Simulation summary

[optPBE-vdW] HfZr9Ga6O2 (#1), far pair (remark: doubtful: it includes the strain energy of another functional's geometry): pair interaction energy E_int (negative values indicate attraction) = -0.124 eV
[HSE06] AgAu5Zn3Ga6 (#189), close pair (remark: doubtful: it includes the strain energy of another functional's geometry): pair interaction energy E_int (negative values indicate attraction) = 0.039 eV